HISS gives a Zn vacancy with added H near the interface of amorphous Al2O3 on ZnO(11-20) (distance from interface 1 into the ZnO: 2.3 Å) (remark: one site in one model; not checked against measurements) a passivation reaction energy (negative if exothermic) exchanging atoms with H2 molecules (Fermi level at mid-gap of ZnO) of -3.15 eV.

a mean-field microkinetic model on RPBE//rev-vdW-DF2 (worse than guessing on published processes) gives thermal ALD of Ni on Ni(111) from Ni(tmeda)Cl2, then NH3 (doses: 10 Pa for 2 s then 100 Pa for 10 s, with 5 s purges, tmeda: tetramethylethylenediamine) (remark: this model missed its lab check; depends on steps whose barriers are unknown; the model has no sink for the precursor's carbon, so any that stays limits growth; the precursor may be bound too weakly, as this method favours another spin; saturation is unsure, as dense layers rebuild the surface; unlimited, CVD-like growth from an endless supply of gas, with solid C favoured) a net Ni growth per cycle (400 °C) of 1.3 atoms/nm².

ωB97M-V/C-PCM//B3LYP-D4 predicts that Si-Si bond cleavage in Si(SiH$_{3}$)F$_{2}$-SiH$_{3}$ (a cluster model of silicon) by HF$_{2}$⁻ in aqueous solution (explicit solvation by 6 further H2O, 1 mol dm⁻³ etchant, by an associative mechanism) (remark: this method missed its lab check; rough, as its top isn't a saddle; B3LYP-D4 and ωB97M-V disagree, so the saddle may be misplaced) has a Gibbs energy barrier at 25 °C (largest rise from the reactants or any minimum reached first) of 51.2 kJ/mol and a log10 of the Eyring rate per bond in s⁻¹ (25 °C, 1 mol/L of etchant) of 3.8.

HSE06 on r2SCAN+rVV10 geometries gives antipolar orthorhombic (Pbca) ZrO$_{2}$ doped with 12.5 cat.% Tb, charge-compensated by oxygen vacancies on 3.12% of the O sites (cell and ions relaxed to zero stress, single Zr$_{28}$Tb$_{4}$O$_{62}$ SQS cell) (remark: not checked against measurements; a more distorted form of the stress-free polar phase is lower) an energy relative to the polar Pca21 phase of -11.3 meV per formula unit.

optB86b-vdW on r2SCAN geometries gives vacancy-assisted Ir migration in Ru$_{2}$Al$_{3}$ (space group No. 139) (substitutional on the Ru site, paired with a Ru vacancy, chemical potentials limited by the elemental phases or spontaneous vacancy formation, competing compounds neglected) (remark: the same calculation in r2SCAN missed its lab check; diffusion in real samples may be far faster) an activation energy of diffusion with equilibrium vacancies (Ru-rich) of 5.65 eV and an activation energy of diffusion with equilibrium vacancies (Al-rich) of 3.98 eV.

LAK on r2SCAN geometries gives an O atom (bonded to 3 In; 3.76 Å from the defect) at an O vacancy holding one H (charge +1; as H on metal; the missing O was bonded to 3 In; nearest metals In at 2.0 Å, In at 2.3 Å, In at 2.4 Å, In at 3.1 Å and In at 3.2 Å) in amorphous InZnO_x (In/Zn = 2/1) (remark: such values missed their lab check; a learned potential made the glass; the structure isn't a minimum in HSE06) a quadrupole coupling C_Q of ¹⁷O of 5.34 MHz.

DD-r2SCAN predicts that Sr on Zr's site next to interstitial H in monoclinic ZrO2 (space group P21/c) (in its lowest form at each charge) (remark: the pair may not be bound; not checked against measurements) has a relaxation volume (charge -3, Fermi level at the valence band top) of 18.5 Å³, a relaxation volume (charge -3, Fermi level at the conduction band bottom) of 17.6 Å³, a slope of the formation energy with tensile biaxial strain in the (001) plane (charge -3, Fermi level at the valence band top) of -302 meV/% and a slope of the formation energy with tensile strain under uniaxial stress along [100] (charge -3, Fermi level at the valence band top) of -187 meV/%.

RPBE predicts that a periodically ordered alloy containing 1 Se_W per 16 W lattice sites in W (space group No. 229) (neutral W$_{15}$Se supercell, space group Pm-3m, uniaxial tension along [100], transverse stresses relaxed) has a true tensile stress (at 14% tensile strain) of 22.9 GPa, a true tensile stress (at 15% tensile strain) of 22.8 GPa, a true tensile stress (at 16.2% tensile strain) of 22.1 GPa and a true tensile stress (at 17.5% tensile strain) of 20.8 GPa.

r2SCAN+rVV10 gives rhodium (111) surface, bare before adsorption, with 16.1 × 10¹⁴ O atoms/cm² adsorbed (0.75 nm² surface cell) (remark: from a provisional projection; r2SCAN+rVV10's magnetism here may be an artefact) a mean ICOHP of the intact back bonds to Rh before the modification (surface Rh bonded to 3 O of the added atoms) of -1.27 eV and a mean ICOHP of the intact back bonds to Rh after the modification (surface Rh bonded to 3 O of the added atoms) of -0.89 eV.

B3LYP-D4/C-PCM gives the second transition state in the aqueous cleavage of the Si-Si bond of Si(OH)3-Si(SiH3)2GeH3 (a cluster model of SiGe) by F⁻ (3 further explicit waters, etchant at 1 mol/L, associative path; at this point: Si-Si breaks) a Si-Si distance (bond to the leaving group) of 2.928 Å and a magnitude of the imaginary frequency of 38 cm-1.

PBEsol on r2SCAN geometries gives vacancy-assisted Sc migration in Ir (space group No. 225) (substitutional on the Ir site, paired with V_Ir) (remark: not checked against measurements) a migration barrier (in all three dimensions) of 2.65 eV, a top of the highest hop in which the guest moves (above the lowest guest-vacancy pair) of 1.15 eV and a solute-vacancy binding energy (positive if they attract) of -0.07 eV.

transition-state theory with Eckart tunneling on PBE0-D3(BJ)//ωB97X-D3(BJ) gives the reaction of Ru(NH$_{2}$)$_{2}$F$_{3}$ with NH$_{3}$ to form Ru(NH$_{2}$)$_{3}$F$_{2}$ and HF in the gas phase (remark: the same calculation in ωB97M-V missed its lab check on rates) a log10 of the rate constant in cm³ molecule⁻¹ s⁻¹ (100 °C, high-pressure limit) of -14.2, a log10 of the rate constant in cm³ molecule⁻¹ s⁻¹ (200 °C, high-pressure limit) of -14.1, a log10 of the rate constant in cm³ molecule⁻¹ s⁻¹ (300 °C, high-pressure limit) of -13.9 and a log10 of the rate constant in cm³ molecule⁻¹ s⁻¹ (400 °C, high-pressure limit) of -13.8.

LAK on r2SCAN geometries gives a Ga atom (bonded to 4 O; 3.09 Å from the defect) at interstitial H (charge +1; as a hydroxyl; nearest metals Ga at 2.5 Å, Zn at 2.5 Å, Zn at 2.6 Å, In at 2.8 Å and Ga at 3.0 Å) in non-crystalline In–Ga–Zn oxide with [In]:[Ga]:[Zn] = 1:2:1 (remark: such values missed their lab check; a learned potential made the glass) a quadrupole coupling C_Q of ⁷¹Ga of -14.0 MHz.

B3LYP-D4/C-PCM gives the second transition state in the aqueous cleavage of the Ga-N bond of GaCl2(H2O)-NHGa(OH)2(H2O) (a cluster model of GaN) by F⁻ (3 further explicit waters, etchant at 1 mol/L, a path on which the metal first binds the new group; at this point: Ga-N breaks) a Ga-N distance (bond to the leaving group) of 3.253 Å and a magnitude of the imaginary frequency of 73 cm-1.

PBEsol on r2SCAN geometries gives a single interstitial Ir atom in a-SrTiO$_{3}$ (q = 0, cell-to-cell mean) (remark: not checked against measurements; a learned potential made the glass) a barrier to migrate 10 Å from its lowest site of 1.76 eV.

HSE06-D3(BJ) on r2SCAN+rVV10 geometries gives one Br atom on free-standing graphene with a divacancy whose 4 rim atoms are replaced by N (remark: r2SCAN+rVV10 missed the one such barrier measured; partly strain, at r2SCAN+rVV10's lattice constant) an energy relative to the free atom (at the transition state for passing through) of 3.10 eV, an energy relative to ½ Br2 (at the transition state for passing through) of 4.25 eV and an energy relative to an adatom on the pristine sheet (at the transition state for passing through) of 3.68 eV.